DFT results

vdW-DF-C09 gives the (0001) Ba3GaN3 surface (P63/m) (8.5 Å slab) (remark: doubtful: it includes the strain energy of another functional's geometry) a surface energy of 0.70 J/m2.
r2SCAN meta-GGA predicts that the (001) surface of Mg6SiGe2 (Immm) (6.7 Å film) (remark: doubtful: it includes the strain energy of another functional's geometry) has a surface energy of 0.96 J/m2.
In the lab, Co (Fm-3m) shows a mean surface energy of 1.95 J/m² (solid-vapour, near melting point). MEAM (force field) predicts that the (110) fcc cobalt metal surface (6.1 Å slab) has a surface energy of 2.25 J/m2.
PBE+D3(BJ) gives the (100) ordered InSe0.5S0.5 surface (Pmn21) (8.2 Å slab) (remark: doubtful: it includes the strain energy of another functional's geometry) a surface energy of 0.60 J/m2.
DFT (PBEsol) gives the (11-20) surface of In2CS (P3m1) (5.7 Å film) a surface energy of 0.92 J/m2.
DFT (PBEsol) gives the (100) Pd2Ni3 surface (C2/m) (3.7 Å slab) (remark: doubtful: it includes the strain energy of another functional's geometry) a surface energy of 2.25 J/m2.
DFT (PBEsol) predicts that the (100) B3Al2As5 surface (C2) (8.2 Å slab) (remark: doubtful: it includes the strain energy of another functional's geometry) has a surface energy of 1.36 J/m2.
r2SCAN meta-GGA predicts that the (010) α-plumbous fluoride surface (Pnma) (3.9 Å slab) has a surface energy of 0.25 J/m2.
Measurements on ZrO2 (monoclinic, P21/c) find a mean surface energy of 1.9 J/m² (surface enthalpy, derived from calorimetric data). DFT (PBE) gives the (100) polar orthorhombic zirconium(IV) oxide surface (5.3 Å slab) (remark: doubtful: it includes the strain energy of another functional's geometry) a surface energy of 1.22 J/m2.
DFT (PBE) predicts that the (001) rocksalt lutetium(III) nitride surface (9.5 Å slab) has a surface energy of 1.18 J/m2.
DFT (PBEsol) predicts that the (100) BaMgSi surface (P4/nmm) (11.5 Å slab) has a surface energy of 0.88 J/m2.
DFT (PBE) predicts that the (110) surface of VMn2Si (Fm-3m) (5.9 Å film) (remark: doubtful: it includes the strain energy of another functional's geometry) has a surface energy of 2.69 J/m2.
DFT (PBE) gives the (100) FeTeS surface (Pmn21) (9.0 Å slab) (remark: doubtful: it includes the strain energy of another functional's geometry) a surface energy of 0.92 J/m2.
DFT (PBE) gives the (101) facet of diplatinum silicide (Pt2Si) (I4/mmm) (9.8 Å slab) a surface energy of 1.24 J/m2.
SevenNet-l3i5 (machine-learned potential) predicts that the (001) surface of K2MgH2F2 (I4/mmm) (19.9 Å film) has a surface energy of 0.13 J/m2.
r2SCAN meta-GGA predicts that the (010) BaSnS2 surface (P21/c) (12.5 Å slab) has a surface energy of 0.25 J/m2.
DFT (PBEsol) gives the (001) C54 titanium disilicide surface (Fddd) (8.5 Å slab) a surface energy of 2.16 J/m2.
PET-OMAD-S (machine-learned potential) gives the (10-10) surface of Nb2C (P-3m1) (21.7 Å film) a surface energy of 2.93 J/m2.
DFT-LDA predicts that the (11-20) Ga2AlAsSb2 surface (P3m1) (8.5 Å slab) (remark: doubtful: it includes the strain energy of another functional's geometry) has a surface energy of 0.64 J/m2.
r2SCAN+rVV10 predicts that the (001) surface of CoPtNi2Si4 (P21/m) (7.7 Å film) (remark: doubtful: it includes the strain energy of another functional's geometry) has a surface energy of 1.99 J/m2.
PET-OMAD-S (machine-learned potential) gives the (110) γ-titanium monoaluminide surface (14.0 Å slab) a surface energy of 1.79 J/m2.
SevenNet-l3i5 (machine-learned potential) predicts that the (010) WMo2 surface (Fmmm) (11.1 Å slab) has a surface energy of 2.80 J/m2.
DFT (PBEsol) gives the (010) Ta2Mo2AsP3 surface (Cm) (6.6 Å slab) a surface energy of 2.62 J/m2.
In experiments on TiO2 (rutile, P42/mnm), the mean surface energy is 2.2 J/m² (anhydrous surface). PET-MAD-S 1.6+D3(BJ) (machine-learned potential) predicts that the (001) facet of titanium(IV) oxide(B) (C2/m) (19.0 Å slab) has a surface energy of 0.76 J/m2.
WC gives the (11-20) CaBe2As2 surface (P-3m1) (7.7 Å slab) (remark: doubtful: it includes the strain energy of another functional's geometry) a surface energy of 0.86 J/m2.
DFT (PBEsol) predicts that the (100) ordered TaAs0.5P0.5 surface (Imm2) (6.7 Å slab) has a surface energy of 2.67 J/m2.
DFT (PBEsol) gives the (100) K2MgCl4 surface (I4/mmm) (4.9 Å slab) a surface energy of 0.15 J/m2.
When Cu (Fm-3m) is measured, the mean surface energy is 1.65 J/m². PET-OMat-S (machine-learned potential) gives the (110) fcc copper surface (5.1 Å slab) a surface energy of 1.69 J/m2.
DFT (PBEsol) gives the (11-20) RuCo3Ni2 surface (P3m1) (6.3 Å slab) a surface energy of 2.88 J/m2.
DFT (PBEsol) predicts that the (100) surface of PtNiSi2 (Pmn21) (5.2 Å film) has a surface energy of 1.86 J/m2.
r2SCAN meta-GGA gives the (100) Ga2AsCl surface (Pmn21) (8.0 Å slab) (remark: doubtful: it includes the strain energy of another functional's geometry) a surface energy of 0.11 J/m2.
r2SCAN meta-GGA gives the (010) surface of lautite (CuAsS) (Pnma) (7.7 Å film) (remark: doubtful: it includes the strain energy of another functional's geometry) a surface energy of 0.49 J/m2.